Computed values

Task: estimate the PW91 result for the cubic ScPdZnAl (110) surface (F-43m, No. 216) (11.3-Å-thick slab) (remark: doubtful: it includes the strain energy of another functional's geometry).
Answer: surface energy 1.16 J/m2

Task: estimate the PBE result for zinc-blende indium monoantimonide (remark: doubtful: the k-mesh, or the interpolation on it, may be too coarse).
Answer: shear modulus (Hill average) 13.74 GPa, Young's modulus (Hill average) 36.64 GPa, elastic constant C11 50.23 GPa, elastic constant C12 29.96 GPa, elastic constant C44 16.84 GPa and Poisson's ratio (Hill average) 0.334
Measurements on it find a shear modulus of 23 GPa (isotropic average), a Young's modulus of 61.9 GPa (zincblende, isotropic polycrystal average), a C11 of 68.47 GPa (zincblende, 298 K), a C12 of 36.7 GPa (single crystal, 298 K, adiabatic), a C44 of 31.32 GPa and a Poisson's ratio of 0.27 (sphalerite).

Q: What does r2SCAN give for the tetragonal YAgTe2 (100) surface (P-421m, No. 113) (3.5-Å-thick slab) (remark: doubtful: it includes the strain energy of another functional's geometry)?
A: The surface energy is 0.56 J/m2.

Q: What does PBE+D3(BJ) give for a 2D slab of monoclinic WMo3SeTe7 (Pm, No. 6) (layer count 2)?
A: The mean distance to the nearest neighbour is 2.703 Å, the height between the outermost atoms is 23.95 Å and the mean spacing of the layers is 13.32 Å.

Task: estimate the PBE result for a phosphorus atom occupying a silicon lattice site (site 1 of 5) in trigonal SnSi5C6 (P3m1, No. 156) (site fraction 1/15).
Answer: substitution energy 1.85 eV

Task: estimate the PBE+D3(BJ) result for a sheet of SnCuO2 (P4mm) (1 layer).
Answer: cleavage energy 0.36 J/m2

Q: What does PBEsol give for the orthorhombic Ta2NbSi6 (001) surface (C222, No. 21) (6.6-Å-thick slab)?
A: The work function is 4.25 eV.

Q: What does LDA give for monoclinic ordered Mg0.6Zn0.4O (C2/m, No. 12)?
A: The lattice constant a is 9.828 Å, the lattice constant b is 2.964 Å and the lattice constant c is 7.243 Å.

Task: estimate the LDA result for the trigonal C2Si (11-20) surface (P3m1, No. 156) (8.8-Å-thick slab) (remark: doubtful: it includes the strain energy of another functional's geometry).
Answer: surface energy 2.33 J/m2

Task: estimate the LDA result for the tetragonal ordered CoGa0.5Al0.5 (110) surface (P4/mmm, No. 123) (10.1-Å-thick slab).
Answer: computed band gap 0.00 eV

Q: What does r2SCAN+D3(BJ) give for the (110) face of β-brass (CuZn) (Pm-3m, No. 221) (10.5-Å-thick slab)?
A: The work function is 4.72 eV.

Task: estimate the r2SCAN0 result for KRbAgAlF6 (F-43m).
Answer: computed widest gap near the Fermi level 6.377 eV and computed gap between filled and empty levels 6.377 eV